First-principles data

formula  symmetry  case  functional  result
HfCoGe  Pnma  uniaxially strained by +1.5% along [010]  r2SCAN meta-GGA  longest Hf–X distance (X = first-shell neighbor) 3.479 Å; mean lateral strain ε_lat -0.484 %
HfRh5  Cmmm  under 2 GPa pressure  r2SCAN meta-GGA  longest Hf–X distance (X = first-shell neighbor) 2.783 Å; relative change in volume ΔV/V_0 -0.782 %
Hf7AlC2N2  Pmm2  under 4 GPa pressure  r2SCAN meta-GGA  longest Hf–X distance (X = first-shell neighbor) 2.365 Å; relative change in volume ΔV/V_0 -1.982 %
Hf2TiVO8  Pmm2  under 1.5 GPa pressure  r2SCAN meta-GGA  longest Hf–X distance (X = first-shell neighbor) 2.186 Å; relative change in volume ΔV/V_0 -0.818 %
Hf2Zr3Se4Te6  Cm  -4.5% uniaxial strain along [100]  r²SCAN+D3(BJ)  longest Hf–X distance (X = first-shell neighbor) 2.898 Å; mean lateral strain ε_lat 1.507 %
hafnium trisulfide (HfS3)  P21/m  uniaxially strained by +1% along [010]  HSE06+D3  longest Hf–X distance (X = first-shell neighbor) 2.693 Å; mean lateral strain ε_lat -0.223 %
Hf6Co4Cu5Au  Amm2  -  r2SCAN meta-GGA  longest Hf–X distance (X = first-shell neighbor) 2.596 Å
HfWO5  Pm  (001) in-plane biaxial strain of +2%  r2SCAN meta-GGA  longest Hf–X distance (X = first-shell neighbor) 2.230 Å; (001) out-of-plane strain -1.108 %
HfZrSeO5  Pm  uniaxially strained by -1.5% along [010]  HSE06+D3  longest Hf–X distance (X = first-shell neighbor) 2.198 Å; mean lateral strain ε_lat 0.546 %
HfZrV2Se8  P2/m  at 2 GPa  rev-vdW-DF2  longest Hf–X distance (X = first-shell neighbor) 2.638 Å; relative change in volume ΔV/V_0 -4.773 %
Y2HfO5  Cmcm  -  r2SCAN meta-GGA  longest Hf–X distance (X = first-shell neighbor) 2.162 Å
Hf3ZrPd4Ge4  Cm  uniaxially strained by -0.5% along [100]  r2SCAN meta-GGA  longest Hf–X distance (X = first-shell neighbor) 3.315 Å; mean lateral strain ε_lat 0.123 %
HfZr3Ni2Ge2Si2  Cm  (010) in-plane biaxial strain of -4.5%  r2SCAN meta-GGA  longest Hf–X distance (X = first-shell neighbor) 2.970 Å; (010) out-of-plane strain 4.209 %
Sn2HfF8  C2/m  -  rev-vdW-DF2  longest Hf–X distance (X = first-shell neighbor) 2.012 Å
Hf3PbO  Cmcm  -3% biaxial strain in the (010) plane  r2SCAN meta-GGA  longest Hf–X distance (X = first-shell neighbor) 2.334 Å; (010) out-of-plane strain 3.734 %
Na2CaHfTe4  P2/m  (010) in-plane biaxial strain of -1%  HSE06 hybrid DFT  longest Hf–X distance (X = first-shell neighbor) 2.952 Å; (010) out-of-plane strain 0.527 %
HfSn3O8  Cmmm  (100) in-plane biaxial strain of -2.25%  DFT (PBEsol)  longest Hf–X distance (X = first-shell neighbor) 2.061 Å; (100) out-of-plane strain 1.014 %
HfPtS4  P1  under 1.5 GPa pressure  r²SCAN+D3(BJ)  longest Hf–X distance (X = first-shell neighbor) 2.590 Å; relative change in volume ΔV/V_0 -4.036 %
Ti12HfIn3  Imm2  under 1.5 GPa pressure  r2SCAN meta-GGA  longest Hf–X distance (X = first-shell neighbor) 2.967 Å; relative change in volume ΔV/V_0 -1.302 %
HfRhPb  Pnma  uniaxially strained by +0.75% along [100]  r2SCAN meta-GGA  longest Hf–X distance (X = first-shell neighbor) 3.560 Å; mean lateral strain ε_lat -0.199 %
HfSnPt2S8  P2/m  -2% biaxial strain in the (001) plane  r²SCAN+rVV10  longest Hf–X distance (X = first-shell neighbor) 2.551 Å; (001) out-of-plane strain 2.152 %
Hf4Mn  Ibam  (001) in-plane biaxial strain of +1%  DFT (PBEsol)  longest Hf–X distance (X = first-shell neighbor) 3.491 Å; (001) out-of-plane strain -1.163 %
Hf3Fe  Cmcm  (001) in-plane biaxial strain of +1%  r2SCAN meta-GGA  longest Hf–X distance (X = first-shell neighbor) 2.614 Å; (001) out-of-plane strain -1.097 %
HfGeSeTe3  Cmc21  under 6 GPa pressure  r²SCAN+D3(BJ)  longest Hf–X distance (X = first-shell neighbor) 2.931 Å; relative change in volume ΔV/V_0 -13.73 %
Hf2TiO5  Cmc21  -  r2SCAN meta-GGA  longest Hf–X distance (X = first-shell neighbor) 2.232 Å
HfTiAu2  C2/m  uniaxially strained by +3.6% along [100]  r2SCAN meta-GGA  longest Hf–X distance (X = first-shell neighbor) 3.848 Å; mean lateral strain ε_lat -1.062 %
HfMnAu6  C2/m  uniaxially strained by +2.4% along [010]  DFT (PBEsol)  longest Hf–X distance (X = first-shell neighbor) 2.958 Å; mean lateral strain ε_lat -0.971 %
TiHfZrTaSe8  Cm  under 2 GPa pressure  r²SCAN+D3(BJ)  longest Hf–X distance (X = first-shell neighbor) 2.672 Å; relative change in volume ΔV/V_0 -4.839 %
HfNi2Ru4Zn  Amm2  -1.5% biaxial strain in the (001) plane  r2SCAN meta-GGA  longest Hf–X distance (X = first-shell neighbor) 2.746 Å; (001) out-of-plane strain 1.849 %
Ca4HfPtO8  P2/m  (010) in-plane biaxial strain of -3%  r2SCAN meta-GGA  longest Hf–X distance (X = first-shell neighbor) 2.120 Å; (010) out-of-plane strain 1.676 %
HfZr5GaSb2  Amm2  (001) in-plane biaxial strain of -2%  r2SCAN meta-GGA  longest Hf–X distance (X = first-shell neighbor) 3.358 Å; (001) out-of-plane strain 1.566 %
Hf3Co6B3Si2Ge  Fmm2  -1.5% biaxial strain in the (001) plane  r2SCAN meta-GGA  longest Hf–X distance (X = first-shell neighbor) 3.093 Å; (001) out-of-plane strain 1.331 %